Computed values

formula  system  theory  lowest optical phonon frequency at Γ (imaginary shown as negative) [1/cm]
1T-SiTe2  -1.2% biaxial strain in the (0001) plane  rVV10  78.13